Simulation summary

intermetallic LaAg2Zn3 (space group No. 63); r²SCAN; E_f: -0.2 eV atom⁻¹
yttrium scandium nitride YScN2 (space group No. 166); HSE; computed smallest valence-to-conduction band separation at the same k-point: 1.71 eV; computed E_gap with SO coupling: 0.94 eV
C8H8K2O8Zn (space group No. 15); r2SCAN+rVV10; 3p-projected electron count per K site in the occupied bands: 6.0; centre of gravity of the occupied K 3p states with respect to the top of the valence band: -11.21 eV; 3d-projected electron count per Zn site in the occupied bands: 9.9; centre of gravity of the occupied Zn 3d states with respect to the top of the valence band: -4.02 eV; 1s-projected electron count per H site in the occupied bands: 0.7; centre of gravity of the occupied H 1s states with respect to the top of the valence band: -4.78 eV
cobalt rhodium telluride Co3RhTe8 (space group No. 12); HSE; computed E_gap with SO coupling: 0.00 eV
yttrium ruthenium boride YRu3B2 (space group No. 191); r²SCAN; nearest-neighbour Ru–B distance: 2.19 Å; smallest yttrium–yttrium separation d_min: 3.01 Å
TmAgSn (space group P-62m); r²SCAN; Tm-5d N(EF) per eV per Tm atom: 0.26; Ag-4d N(EF) per eV per Ag atom: 0.017; Sn-5s N(EF) per eV per Sn atom: 0.003; Sn-5p N(EF) per eV per Sn atom: 0.089
sodium terbium actinium selenide Na2TbAcSe4 (space group No. 10); r2SCAN+rVV10 (remark: 4f levels left out); computed band gap Eg: 2.4 eV
magnesium palladium telluride MgPd2Te (space group No. 123); r²SCAN; Pd-4d N(EF) per eV per Pd atom: 0.22; Te-5s N(EF) per eV per Te atom: 0.044; Te-5p N(EF) per eV per Te atom: 0.40
Er2F3LiO8S2 (space group No. 60); r²SCAN; volume per atom: 12 Å3/atom
Mn3O14P4Zn (space group No. 14); r2SCAN+U; average net Bader charge per Zn atom: 1.48 e; average net Bader charge per Mn atom: 1.61 e; average net Bader charge per P atom: 3.88 e; average net Bader charge per O atom: -1.56 e
Na3Mg2US6 (space group C2/m); r²SCAN; distance to the convex hull: 0.0 meV per atom; cohesive energy of the solid: 4.13 eV atom⁻¹; mass density: 3.66 g/cm^3; ΔHf (incl. SOC): -1.648 eV atom⁻¹
intermetallic Sc4RhAgGa2 (space group No. 166); r²SCAN; nearest-neighbour Sc–Rh distance: 2.77 Å; nearest-neighbour Sc–Ga distance: 2.83 Å; nearest-neighbour Sc–Ag distance: 2.93 Å
Cs2Sn2Ge2O7 (space group P-3m1); r²SCAN; volume per atom: 20 Å3/atom
Li4S8SbTb3 (space group No. 166); r²SCAN; electron DOS effective mass: 0.96 m_e; effective density of states at the conduction band edge at 300 K: 2.4e+19 cm^-3; energy difference between the first and second conduction bands: 0.00 eV; effective hole mass: 0.63 m_e; hole DOS mass mdh: 1.9 m_e; valence-band effective DOS at 300 K: 6.7e+19 cm^-3
intermetallic La2Co (space group No. 166); r²SCAN; average net Bader charge per La atom: 0.77 e; average net Bader charge per Co atom: -1.53 e
thallium plutonium chloride Tl3PuCl6 (space group No. 14); r2SCAN+rVV10; net magnetization: 0.19 T